HSE06 gives electrons in SmAsO4 [I41/a] a Seebeck coefficient α for a doping density of 1e+18/cm³ at 900 K of -716 uV/K, a Seebeck coefficient α for a doping density of 1e+19/cm³ at 900 K of -518 uV/K, a Seebeck coefficient α for a doping density of 1e+20/cm³ at 900 K of -331 uV/K and a Seebeck coefficient α for a doping density of 1e+21/cm³ at 900 K of -168 uV/K.

HSE06 with spin–orbit coupling gives electrons in LuBiO3 [R3c] a Seebeck coefficient α for a doping density of 1e+18/cm³ at 900 K of -703 uV/K, a Seebeck coefficient α for a doping density of 1e+19/cm³ at 900 K of -504 uV/K, a Seebeck coefficient α for a doping density of 1e+20/cm³ at 900 K of -309 uV/K and a Seebeck coefficient α for a doping density of 1e+21/cm³ at 900 K of -129 uV/K.

HSE06 with spin–orbit coupling gives hole transport in Cs₂Te₂ [Pbam] a Seebeck coefficient α for a doping density of 1e+18/cm³ at 900 K of 728 uV/K, a Seebeck coefficient α for a doping density of 1e+19/cm³ at 900 K of 530 uV/K, a Seebeck coefficient α for a doping density of 1e+20/cm³ at 900 K of 337 uV/K and a Seebeck coefficient α for a doping density of 1e+21/cm³ at 900 K of 168 uV/K.

HSE06 with spin–orbit coupling gives hole transport in F₂NaNbO₂ [P2₁/c] (remark: The holes are so heavy that they may hop rather than move in bands, which the calculation assumes) a Seebeck coefficient α for a doping density of 1e+18/cm³ at 900 K of 847 uV/K, a Seebeck coefficient α for a doping density of 1e+19/cm³ at 900 K of 648 uV/K, a Seebeck coefficient α for a doping density of 1e+20/cm³ at 900 K of 450 uV/K and a Seebeck coefficient α for a doping density of 1e+21/cm³ at 900 K of 251 uV/K.

HSE06 with spin–orbit coupling predicts that hole transport in SSe₂Sn₄Te [P2/m] has a Seebeck coefficient α for a doping density of 1e+18/cm³ at 900 K of 1 uV/K, a Seebeck coefficient α for a doping density of 1e+19/cm³ at 900 K of 10 uV/K, a Seebeck coefficient α for a doping density of 1e+20/cm³ at 900 K of 97 uV/K and a Seebeck coefficient α for a doping density of 1e+21/cm³ at 900 K of 97 uV/K.

r2SCAN with spin–orbit coupling gives holes in pyrite-type SiP2 [Pa-3] (remark: The undoped crystal's own electrons and holes change the coefficient by 10 μV/K or more up to 10²¹ per cm³ at 300 K, up to 10²¹ at 600 K and up to 10²¹ at 900 K, and the second set's often at heavier doping and lower temperature too. Those values hang on the overlap, and on giving electrons and holes the same relaxation time. r2SCAN can close a real gap. HSE06 gives these bands no gap) a Seebeck coefficient α for a doping density of 1e+18/cm³ at 900 K of 14 uV/K, a Seebeck coefficient α for a doping density of 1e+19/cm³ at 900 K of 14 uV/K, a Seebeck coefficient α for a doping density of 1e+20/cm³ at 900 K of 15 uV/K and a Seebeck coefficient α for a doping density of 1e+21/cm³ at 900 K of 20 uV/K.

HSE06 with spin–orbit coupling gives electron carriers in Bi₄Ge₃O₁₂ [I4̄3d] a Seebeck coefficient α for a doping density of 1e+18/cm³ at 900 K of -759 uV/K, a Seebeck coefficient α for a doping density of 1e+19/cm³ at 900 K of -561 uV/K, a Seebeck coefficient α for a doping density of 1e+20/cm³ at 900 K of -362 uV/K and a Seebeck coefficient α for a doping density of 1e+21/cm³ at 900 K of -164 uV/K.

HSE06 with spin–orbit coupling gives electrons in NiP2Se6 [C2] a Seebeck coefficient α for a doping density of 1e+18/cm³ at 900 K of 20 uV/K, a Seebeck coefficient α for a doping density of 1e+19/cm³ at 900 K of -197 uV/K, a Seebeck coefficient α for a doping density of 1e+20/cm³ at 900 K of -338 uV/K and a Seebeck coefficient α for a doping density of 1e+21/cm³ at 900 K of -155 uV/K.

HSE06 with spin–orbit coupling predicts that electron carriers in H₃LiO₆Se₂ [Pc] has a Seebeck coefficient α for a doping density of 1e+18/cm³ at 900 K of -753 uV/K, a Seebeck coefficient α for a doping density of 1e+19/cm³ at 900 K of -555 uV/K, a Seebeck coefficient α for a doping density of 1e+20/cm³ at 900 K of -358 uV/K and a Seebeck coefficient α for a doping density of 1e+21/cm³ at 900 K of -166 uV/K.

r2SCAN with spin–orbit coupling predicts that hole transport in sodalite-type Al₆Ca₄O₁₃ (remark: The holes are so heavy that they may hop rather than move in bands, which the calculation assumes) has a Seebeck coefficient α for a doping density of 1e+18/cm³ at 900 K of 992 uV/K, a Seebeck coefficient α for a doping density of 1e+19/cm³ at 900 K of 795 uV/K, a Seebeck coefficient α for a doping density of 1e+20/cm³ at 900 K of 597 uV/K and a Seebeck coefficient α for a doping density of 1e+21/cm³ at 900 K of 401 uV/K.

HSE06 with spin–orbit coupling gives holes in Mg5Pd10Si16 [F-43m] a Seebeck coefficient α for a doping density of 1e+18/cm³ at 900 K of -47 uV/K, a Seebeck coefficient α for a doping density of 1e+19/cm³ at 900 K of -47 uV/K, a Seebeck coefficient α for a doping density of 1e+20/cm³ at 900 K of -45 uV/K and a Seebeck coefficient α for a doping density of 1e+21/cm³ at 900 K of -23 uV/K.

r2SCAN with spin–orbit coupling predicts that hole transport in Ge₂SeTe [Pmc2₁] (remark: The undoped crystal's own electrons and holes change the coefficient by 10 μV/K or more up to 10¹⁹ per cm³ at 600 K and up to 10²⁰ at 900 K, and the second set's often at heavier doping and lower temperature too. Those values hang on the gap, and on giving electrons and holes the same relaxation time. r2SCAN usually makes a gap too narrow. HSE06 gives these bands a gap of 0.36 eV) has a Seebeck coefficient α for a doping density of 1e+18/cm³ at 900 K of 65 uV/K, a Seebeck coefficient α for a doping density of 1e+19/cm³ at 900 K of 129 uV/K, a Seebeck coefficient α for a doping density of 1e+20/cm³ at 900 K of 258 uV/K and a Seebeck coefficient α for a doping density of 1e+21/cm³ at 900 K of 117 uV/K.